First-principles data

V₈Mo₃WNi₄ in I4/mmm, tetragonal; HSE12 (remark: doubtful: the cell isn't fully relaxed); mean density of states in a window of roughly ±0.4 eV centred on EF 0.787 states/eV per atom; mixing enthalpy with respect to P4/mmm V₂MoNi and P4/mmm V₂WNi 10.04 meV atom⁻¹
Mg₆Pd₂Zn in P3̄m1, trigonal; r2SCAN+SOC; mean density of states in a window of roughly ±0.4 eV centred on EF 0.282 states/eV per atom
YIrGe(110) slab in Pnma, orthorhombic, 7.2 Å thin film; r2SCAN+SOC; work function Φ 3.82 eV
CuAgAl₁₂ in C2/m, monoclinic; r²SCAN (remark: doubtful: it includes the strain energy of another functional's geometry); mixing enthalpy with respect to R3̄m AgAl₆ and R3̄m CuAl₆ 5.781 meV atom⁻¹
RbH3O2 in Cmc21, K substituting for Rb, 1 in 6; HSE; theoretical widest gap in the density of states around EF 5.958 eV; theoretical occupied-unoccupied gap 5.958 eV
rock-salt scandium monoselenide, Mo atom occupying a Sc lattice site (Mo_Sc), substituted fraction x = 1/16; r²SCAN (remark: doubtful: the result may have an error that comes from the set-up or the analysis); average nearest-neighbor distance at the 6-coordinate dopant site 2.692 angstrom
HfNb₂VN₄ in P3m1, trigonal, neutral Nb vacancy defect (Va_Nb) (site 1 of 2), cell size N_atoms = 32; r²SCAN; mean density of states in a window of roughly ±0.4 eV centred on EF 0.354 states/eV per atom
CsBaTeF in P4/nmm; SCAN0; cell volume per atom 34.0 Å³ per atom